Simulation summary

According to B2GP-PLYP-D3(BJ)//ωB97X-D3(BJ), the gas-phase dissociative ionization e⁻ + SiMe(NH2)2 → SiMe(NH2)⁺ + NH2 + 2 e⁻ (remark: not checked against measurements) has a minimum energy thermochemically required for the reaction at 0 K of 10.62 eV.
At the CCSD(T)//ωB97X-D3(BJ) level, the gas-phase dissociative electron attachment e⁻ + As2 → As⁻ + As (parent molecule: diarsenic) (remark: not checked against measurements) shows a minimum energy thermochemically required for the reaction at 0 K of 2.95 eV.
According to r2SCAN-D4//ωB97X-D3(BJ), the gas-phase dissociative ionization e⁻ + SiCl2(NHtBu) → SiCl(NHtBu)⁺ + Cl + 2 e⁻ (remark: not checked against measurements) has a minimum energy thermochemically required for the reaction at 0 K of 11.12 eV.
According to B2GP-PLYP-D3(BJ)//ωB97X-D3(BJ), the production of SH⁻ plus V(SH) by dissociative attachment of a free electron to vapor-phase V(SH)₂ (remark: not checked against measurements) has a minimum energy thermochemically required for the reaction at 0 K of 1.34 eV.
According to B2GP-PLYP-D3(BJ)//ωB97X-D3(BJ), the gas-phase dissociative ionization e⁻ + TeHPh → TePh⁺ + H + 2 e⁻ (remark: not checked against measurements) has a minimum energy thermochemically required for the reaction at 0 K of 10.44 eV.
At the ωB97M-V//ωB97X-D3(BJ) level, the gas-phase ion-pair formation e⁻ + Ni(MeCp)H → NiH⁺ + MeCp⁻ + e⁻ (remark: not checked against measurements) shows a minimum energy thermochemically required for the reaction at 0 K of 9.63 eV.
According to PBE0-D3(BJ)//ωB97X-D3(BJ), the reaction CF₂CFCF₂(g) + e⁻ → C₂F₃⁻(g) + CF₂(g) (parent molecule: pentafluoroallyl radical) (remark: not checked against measurements) has a minimum energy thermochemically required for the reaction at 0 K of 1.44 eV.
According to r2SCAN-D4//ωB97X-D3(BJ), the gas-phase dissociative electron attachment e⁻ + SiH(NCO) → Si(NCO) + H⁻ (remark: not checked against measurements) has a minimum energy thermochemically required for the reaction at 0 K of 2.27 eV.
At the r2SCAN-D4//ωB97X-D3(BJ) level, the gas-phase dissociative electron attachment e⁻ + AlCl2(OiPr) → AlCl2⁻ + OiPr (remark: not checked against measurements) shows a minimum energy thermochemically required for the reaction at 0 K of 2.54 eV.
At the r2SCAN-D4//ωB97X-D3(BJ) level, the IrCl(CO)₂⁻ + CO⁺ ion-pair channel of gas-phase IrCl(CO)₃ under electron impact (remark: not checked against measurements) shows a minimum energy thermochemically required for the reaction at 0 K of 13.24 eV.
At the B2GP-PLYP-D3(BJ)//ωB97X-D3(BJ) level, the gas-phase ion-pair formation e⁻ + GeH2Me2 → GeH2Me⁺ + CH3⁻ + e⁻ (remark: not checked against measurements) shows a minimum energy thermochemically required for the reaction at 0 K of 10.62 eV.
According to CCSD(T)//ωB97X-D3(BJ), the reaction SnCl₂(OH₂)(g) + e⁻ → SnCl₂⁻(g) + H₂O(g) (remark: not checked against measurements) has a minimum energy thermochemically required for the reaction at 0 K of -0.97 eV.
At the PBE0-D3(BJ)//ωB97X-D3(BJ) level, dissociative electron attachment to gas-phase CoH₂F yielding CoHF⁻ + H (remark: not checked against measurements; a ground state's spin is unsure; a species has a lower, rearranged form) shows a minimum energy thermochemically required for the reaction at 0 K of -1.12 eV.
At the PBE0-D3(BJ)//ωB97X-D3(BJ) level, the gas-phase dissociative electron attachment e⁻ + GeH3(SiMe3) → GeH3⁻ + SiMe3 (remark: not checked against measurements) shows a minimum energy thermochemically required for the reaction at 0 K of 1.59 eV.
At the r2SCAN-D4//ωB97X-D3(BJ) level, the gas-phase dissociative electron attachment e⁻ + Pt(MeCp)Me → Pt(MeCp) + CH3⁻ (remark: not checked against measurements; a ground state's spin is unsure) shows a minimum energy thermochemically required for the reaction at 0 K of 2.77 eV.
At the CCSD(T)//ωB97X-D3(BJ) level, the gas-phase DEA reaction WOF + e⁻ → WF + O⁻ (remark: not checked against measurements) shows a minimum energy thermochemically required for the reaction at 0 K of 6.40 eV.
At the CCSD(T)//ωB97X-D3(BJ) level, dissociative electron attachment to gas-phase TeO₂F₂ yielding TeOF₂⁻ + O (remark: not checked against measurements) shows a minimum energy thermochemically required for the reaction at 0 K of 0.09 eV.
According to ωB97M-V//ωB97X-D3(BJ), the gas-phase ion-pair formation e⁻ + AlCl3(SMe2) → AlCl3⁻ + Me2S⁺ + e⁻ (remark: not checked against measurements) has a minimum energy thermochemically required for the reaction at 0 K of 8.58 eV.
According to B2GP-PLYP-D3(BJ)//ωB97X-D3(BJ), the gas-phase dissociative electron attachment e⁻ + Ti(C5Me5) → Ti⁻ + C5Me5 (remark: not checked against measurements; a ground state's spin is unsure) has a minimum energy thermochemically required for the reaction at 0 K of 3.43 eV.
At the CCSD(T)//ωB97X-D3(BJ) level, the gas-phase dissociative ionization e⁻ + RuO2(OH) → RuO2⁺ + OH + 2 e⁻ (remark: not checked against measurements; some of this molecule's thresholds have a large triples correction) shows a minimum energy thermochemically required for the reaction at 0 K of 13.13 eV.
At the B2GP-PLYP-D3(BJ)//ωB97X-D3(BJ) level, dissociative electron attachment to gas-phase SiHClI yielding SiHCl⁻ + I (remark: not checked against measurements) shows a minimum energy thermochemically required for the reaction at 0 K of 0.85 eV.
According to r2SCAN-D4//ωB97X-D3(BJ), the gas-phase ion-pair formation e⁻ + Cu(acac)(OH2) → Cu(OH2)⁺ + acac⁻ + e⁻ (acac: acetylacetonato) (remark: not checked against measurements) has a minimum energy thermochemically required for the reaction at 0 K of 7.81 eV.
At the r2SCAN-D4//ωB97X-D3(BJ) level, the gas-phase DEA reaction MoF₅Cl + e⁻ → MoF₅ + Cl⁻ (remark: not checked against measurements) shows a minimum energy thermochemically required for the reaction at 0 K of -1.04 eV.
According to PBE0-D3(BJ)//ωB97X-D3(BJ), the gas-phase DEA reaction TaFCl + e⁻ → TaF + Cl⁻ (remark: not checked against measurements; a ground state's spin is unsure) has a minimum energy thermochemically required for the reaction at 0 K of 1.65 eV.
According to r2SCAN-D4//ωB97X-D3(BJ), the GeF₂⁻ + NH₂⁺ ion-pair channel of gas-phase GeF₂(NH₂) under electron impact (remark: not checked against measurements) has a minimum energy thermochemically required for the reaction at 0 K of 11.66 eV.
At the B2GP-PLYP-D3(BJ)//ωB97X-D3(BJ) level, the gas-phase dissociative electron attachment e⁻ + Se(OH)(OiPr) → Se(OiPr) + OH⁻ (remark: not checked against measurements) shows a minimum energy thermochemically required for the reaction at 0 K of 1.04 eV.
At the ωB97M-V//ωB97X-D3(BJ) level, the gas-phase dissociative ionization e⁻ + CF3CF=CH2 → CH2CFCF2⁺ + F + 2 e⁻ (parent molecule: 2,3,3,3-tetrafluoropropene) shows a minimum energy thermochemically required for the reaction at 0 K of 13.01 eV.
According to PBE0-D3(BJ)//ωB97X-D3(BJ), the gas-phase dissociative electron attachment e⁻ + AsMe2(SMe) → AsMe2 + SMe⁻ (remark: not checked against measurements) has a minimum energy thermochemically required for the reaction at 0 K of 0.90 eV.
At the ωB97M-V//ωB97X-D3(BJ) level, the gas-phase dissociative electron attachment e⁻ + HfCp2Me → HfCpMe + Cp⁻ (remark: not checked against measurements; spin-contaminated) shows a minimum energy thermochemically required for the reaction at 0 K of 2.89 eV.
At the B2GP-PLYP-D3(BJ)//ωB97X-D3(BJ) level, the gas-phase dissociative electron attachment e⁻ + EtPO3H2 → CH3CH2PO2OH⁻ + H (parent molecule: ethylphosphonic acid) (remark: not checked against measurements) shows a minimum energy thermochemically required for the reaction at 0 K of 0.78 eV.
According to PBE0-D3(BJ)//ωB97X-D3(BJ), the SnBr₂⁺ + I + 2e⁻ channel in electron ionization of gaseous SnBr₂I (remark: not checked against measurements) has a minimum energy thermochemically required for the reaction at 0 K of 10.38 eV.
According to PBE0-D3(BJ)//ωB97X-D3(BJ), the gas-phase dissociative ionization e⁻ + PCl2(NHMe) → PCl2⁺ + NHMe + 2 e⁻ (remark: not checked against measurements) has a minimum energy thermochemically required for the reaction at 0 K of 11.88 eV.